Computed values

low-density non-crystalline InGaZnO4 (mass density 5.53 g/cm³), Zn atom (bonded to 3 O and 1 H; to 5 O without the defect; 1.69 Å from the defect) at an O vacancy holding one H (charge -1; as H on metal; the missing O was bonded to 1 Ga and 3 Zn; nearest metals Zn at 2.0 Å, Ga at 2.2 Å, Zn at 2.5 Å, Zn at 2.5 Å and Zn at 2.7 Å) by DFT-r2SCAN (remark: such values missed their lab check; a learned potential made the glass; it may ionize in a larger cell; metals trap two of the electrons, and in HSE06 such forms are almost never as stable as charge +1; the sign means little, as η is near 1) → ⁶⁷Zn quadrupole coupling constant (C_Q) 18.5 MHz, asymmetry parameter η of the electric field gradient tensor 0.95
β-silicon nitride, O_{N}-C_{Si} pair, charge q = +1, host site N (CN 3, d(N–Si) = 1.73 Å) by DFT-r2SCAN → average Bader charge of 3 N atoms 1.9 Å from the defect center -1.82 e, average Bader charge of 2 Si atoms 2.5 Å from the defect center 3.12 e, QTAIM charge of a single N atom 2.9 Å away from the defect centre -2.30 e, average Bader charge of 2 Si atoms 2.9 Å from the defect center 3.07 e, average Bader charge of 2 N atoms 3.1 Å from the defect center -2.31 e, average Bader charge of 2 Si atoms 3.2 Å from the defect center 3.08 e
zinc interstitial in methylated silica glass (SiCOH) with two methyls per three silicon atoms, +1 charge state, Fermi level at the middle of the gap, averaged over supercells using the most stable site in each by PBEsol on r2SCAN geometries (remark: not checked against measurements; the glass is a bond-switching model) → solution energy referenced to bulk Zn 2.67 eV, insertion energy relative to an isolated Zn atom 1.09 eV
hydroxylated monoclinic HfO2(-111), with 2.3 terminal OH and 2.3 bridging OH per nm², C atom (in C3H9Si; bonded to 3 H and Si; one of 3 alike) of reacted SiMe3(OMe) (split into C3H9Si (on O) and CH3O (on Hf)), coverage 0.76 per nm² by PBEsol ΔSCF on r2SCAN+rVV10 geometries (remark: not checked against measurements; other products may be lower) → core-level C 1s binding-energy shift (relative to C bonded to 3 H and Si in gaseous SiMe3(OMe)) -0.52 eV
a single Cu adatom on Cu(100) with Ni in a quarter of its top layer by transition-state theory on PBEsol with r2SCAN+rVV10's prefactor (remark: not checked against measurements; the added element's arrangement is assumed) → jump rate per path along the easiest diffusion direction at 25 °C 1.2 s⁻¹, jump rate per path along the easiest diffusion direction at 100 °C 400 s⁻¹, jump rate per path along the easiest diffusion direction at 250 °C 290000 s⁻¹, jump rate per path along the easiest diffusion direction at 400 °C 1.1e+07 s⁻¹
PF* + * → F* + P* on Co(0001), with * a surface site by harmonic transition-state theory on r2SCAN+rVV10//rev-vdW-DF2 (remark: the same calculation in rev-vdW-DF2 missed its lab check on barriers) → log10 of the forward rate constant in s⁻¹ at 200 °C 5.1, log10 of the forward rate constant in s⁻¹ at 300 °C 6.5, log10 of the forward rate constant in s⁻¹ at 400 °C 7.5, log10(k_rev/s⁻¹) at 300 °C, per site at unit coverages 2.3
SiH(CH3)3 adsorbed on the Ru(0001) surface precovered with 11.8 × 10^14 Si atoms/cm², surface cell area 1.02 nm² by rev-vdW-DF2 (remark: the surface itself rearranges; the layer rearranges into a lower form than its reference) → d(C–Si) in the adsorbate 1.88 Å, d(Si–H) in the adsorbate 1.53 Å
neutral Rb atom interacting with a neutral Au atom in vacuum, lowest-energy state found, zero impact parameter, as a function of c.m. collision energy by scalar-relativistic MP2 (remark: not checked against measurements) → minimum approach distance at an energy of 1000 eV 0.713 Å, minimum approach distance at an energy of 3000 eV 0.520 Å
first intermediate in the aqueous cleavage of the Si-O bond of Si(OH)2(O⁻)-OSiH3 (a cluster model of SiO2 in an alkali) by HF with H3O⁺, 3 further explicit waters, etchant at 1 mol/L, its parts already together, associative path; at this point: adduct by ωB97M-V/SMD//B3LYP-D4 → Si(central)–O(leaving) Wiberg index 0.51, charge of the central Si in Knizia's intrinsic atomic orbital scheme 1.91 e, IAO-derived partial atomic charge on the O being displaced -0.99 e, Si–F Wiberg index for the newly created bond 0.48
aqueous cleavage of the Si-N bond of Si(OSi(OH)3)(OH)2-NHSiH3 (a cluster model of nitride with silica on it) by F⁻, plus 3 explicit H2O, etchant conc. 1 M, proceeding associatively by ωB97M-V/SMD//B3LYP-D4 (remark: this method missed its lab check) → product complex (PC) electronic energy relative to infinitely separated reactants -97.7 kJ/mol
TiSi (titanium monosilicide) (space group Pnma), one C atom captured by the Si monovacancy, C coordination: 7 Ti + 2 Si, vacancy E_f included, C ref.: CH4 with H2 evolved, Si ref.: pure element by DFT-r2SCAN (remark: not checked against measurements) → heat of solution without zero-point correction 3.38 eV, heat of solution with zero-point correction 2.76 eV
Pb at the Σ7 symmetric tilt GB with (321) boundary plane and [-111] rotation axis in fcc Au, solute coverage of one atom per 0.95 nm² by DFT-PBEsol (remark: the same calculation in r2SCAN missed its lab check) → min E_seg vs. substitutional solute in bulk Au (E_seg < 0: segregation favored) -0.68 eV
GaAs (gallium arsenide), H_{i}, charge -1, C3v symmetry, atom: the defect's H, with 1 Ga as neighbours by DFT-r2SCAN → Einstein wavenumber ν̃_E in the stiffest direction with the remaining atoms held fixed 1506 cm-1, middle principal Einstein frequency of the atom with the rest of the lattice held fixed 754 cm-1, single-atom vibrational frequency in the softest direction with all other atoms frozen 753 cm-1
amorphous Al2O3 with 7.2×10¹⁴ OH/cm², reaction [C2H5O]* + Mo(NtBu)2(NMe2)2 → NMe2* + [C2H5O]Mo(NtBu)2(NMe2) (Mo(NtBu)2(NMe2)2 = bis(tert-butylimido)bis(dimethylamido)molybdenum) at a full inhibitor layer of ethanol (bound by EtOH + OH* → C2H5O* + H2O; 5.4 per nm²), less one molecule per cell,, in-plane cell area 1.11 nm², pressure of the gas 10 Pa by transition-state theory on rev-vdW-DF2//r2SCAN+rVV10 (remark: not checked against measurements; crowded by its periodic images; from a constrained structure, not a true saddle; in the adsorbed product the ligand only bridges to the surface; one patch of a glass that a learned potential made; the constraint may raise the top; the slab has a lower form; with estimated vibrations) → log10 of the site-normalised net rate (s⁻¹) at 150 °C, parallel reactions not considered -20.7, log10 of the site-normalised net rate (s⁻¹) at 250 °C, parallel reactions not considered -18.2, log10 of the site-normalised net rate (s⁻¹) at 350 °C, parallel reactions not considered -16.5
the reaction Al(CH3)3Cl* → Al(CH3)2Cl* + CH3* on Mo(111) by RPBE//rev-vdW-DF2 → activation energy from the adsorbed reactant 0.02 eV
isolated Cu atom adsorbed on the basal plane of single-layer 1T-PtSe2 by rev-vdW-DF2 (remark: the same calculation in r2SCAN+rVV10 missed its lab check on barriers) → hopping barrier along the easiest diffusion direction 0.131 eV